DFT results

erbium iron oxide Er3Fe5O12 [Ia-3d, #230], gap: own, wavelength: 193, period: 100, width: 30, height: 150
functional: r2SCAN, with independent particles
refractive index n of the film at 193 nm: 1.77
193 nm k value of the film: 0.97

tetragonal spinel magnesium manganite, gap: own, wavelength: 193, period: 100, width: 30, height: 150
functional: r2SCAN, with independent particles
refractive index n of the film at 193 nm: 2.01
193 nm k value of the film: 1.07

Fe8Co2Si [C2/m], gap: HSE06, wavelength: 193, period: 100, width: 30, height: 150
functional: r2SCAN, with independent particles
refractive index n of the film at 193 nm: 1.37
193 nm k value of the film: 1.62

chalcopyrite ZnGeP2 [I-42d], gap: own, wavelength: 193, period: 100, width: 30, height: 150
functional: r2SCAN+rVV10, with independent particles
refractive index n of the film at 193 nm: 1.63
193 nm k value of the film: 2.73

Zn2SiS4 [I-4, #82], gap: G0W0, wavelength: 193, period: 100, width: 30, height: 150
functional: r2SCAN with the gap of G0W0@r2SCAN, with independent particles
refractive index n of the film at 193 nm: 3.25
193 nm k value of the film: 1.35

MnBO3 [C2/c, #15], gap: G0W0, wavelength: 193, period: 100, width: 30, height: 150
functional: r2SCAN with the gap of VASP's G0W0@r2SCAN, with independent particles
refractive index n of the film at 193 nm: 2.12
193 nm k value of the film: 1.00

titanium zinc oxide Ti4ZnO2 [Cmcm, #63], gap: HSE06, wavelength: 193, period: 100, width: 30, height: 150
functional: r2SCAN, with independent particles
refractive index n of the film at 193 nm: 1.11
193 nm k value of the film: 1.48

sodium iron fluoride Na2FeF5 [C2/c, #15], gap: G0W0, wavelength: 193, period: 100, width: 30, height: 150
functional: r2SCAN+U with the gap of VASP's G0W0@r2SCAN, with independent particles
refractive index n of the film at 193 nm: 1.54
193 nm k value of the film: 0.00

Sc-Fe-Cu compound Sc6FeCu5 [Immm, #71], gap: HSE06, wavelength: 193, period: 50, width: 15, height: 150
functional: r2SCAN, with independent particles
refractive index n of the film at 193 nm: 1.54
193 nm k value of the film: 2.19

La3TiO [Pm-3m], gap: HSE06, wavelength: 193, period: 100, width: 30, height: 150
functional: PBEsol, with independent particles
refractive index n of the film at 193 nm: 1.08
193 nm k value of the film: 1.29

tantalum niobium gallium carbide TaNb3Ga2C2 [P3m1, #156], gap: HSE06, wavelength: 193, period: 100, width: 30, height: 150
functional: r2SCAN, with independent particles
refractive index n of the film at 193 nm: 2.11
193 nm k value of the film: 2.44

Bi2Te [P-3m1], gap: HSE06, wavelength: 193, period: 100, width: 30, height: 150
functional: r2SCAN, with independent particles
refractive index n of the film at 193 nm: 1.37
193 nm k value of the film: 1.31

Sb3Te2 [P-3m1], gap: HSE06, wavelength: 193, period: 100, width: 30, height: 150
functional: r2SCAN+rVV10, with independent particles
refractive index n of the film at 193 nm: 1.15
193 nm k value of the film: 1.46

titanium tin hydride Ti7Sn3H2 [Cmmm, #65], gap: HSE06, wavelength: 193, period: 100, width: 30, height: 150
functional: PBEsol, with independent particles
refractive index n of the film at 193 nm: 1.75
193 nm k value of the film: 2.22

SrV2O5 [Pmmn], gap: G0W0, wavelength: 193, period: 100, width: 30, height: 150
functional: r2SCAN+U with the gap of VASP's G0W0@r2SCAN, with independent particles
refractive index n of the film at 193 nm: 2.57
193 nm k value of the film: 0.88

rocksalt hafnium monocarbide [Fm-3m, #225], gap: HSE06, wavelength: 193, period: 100, width: 30, height: 150
functional: PBEsol, with independent particles
refractive index n of the film at 193 nm: 2.13
193 nm k value of the film: 1.76